Calculated properties

Crystal  Space group  System  Theory  Phonon frequency below which 50% of the heat is carried [cm-1]  Phonon frequency below which 90% of the heat is carried [cm-1]
Ba₆ZrS₈  No. 225  at 600 kelvin  r2SCAN+rVV10  29  85
Cu₂MnSnTe₃S  No. 8  at 300 kelvin  r2SCAN+rVV10  30  63
AgCoO₂  No. 194  at 300 kelvin  r2SCAN+U  152  310
Sr₂Ca₃As₄  No. 14  at 600 kelvin  r2SCAN+rVV10  41  118
Tb₃CuSnS₇  No. 173  at 300 kelvin  r²SCAN  33  84
MgZnGeO4  P4122  at 300 K  r²SCAN  62  119
IrGe₄  No. 152  at 300 kelvin  r²SCAN  42  82
CdBeTe2  Pmc21  at 600 K  r2SCAN+rVV10  31  91
CaHgO₂  No. 166  at 600 kelvin  r²SCAN  62  197
La₂TeS₂  No. 164  at 600 kelvin  r2SCAN+rVV10  50  93
cubic BAs  -  at 600 kelvin  r²SCAN  180  250
NaInSi₂O₆ clinopyroxene  -  at 300 kelvin  r²SCAN  68  317
CuVO3F  P-1  at 300 K  r²SCAN  81  333
K2LiInAs2  Cmce  at 300 K  r2SCAN+rVV10  38  82
olivine-type Mg₂SiSe₄  -  at 600 kelvin  r²SCAN  46  108
ordered MgTe₀.₈S₀.₂  No. 156  at 300 kelvin  r2SCAN+rVV10  39  84
MgHfIrAl  No. 216  at 300 kelvin  r²SCAN  65  115
Ba2Cu2ZrS5  C2/m  at 300 K  r²SCAN  46  106
Ba4InSbO8  Cmmm  at 300 K  r²SCAN  52  199
ordered BeSe₀.₅S₀.₅  No. 122  at 600 kelvin  r²SCAN  78  163
NiGe(BO3)2  R-3  at 300 K  r2SCAN+U  116  238
NaTa₃O₈  No. 72  at 300 kelvin  r²SCAN  81  474
Ni₂MnTi₃(PO₄)₆  No. 146  at 300 kelvin  r2SCAN+U  56  166
K2YF5  Pnma  at 300 K  r²SCAN  48  191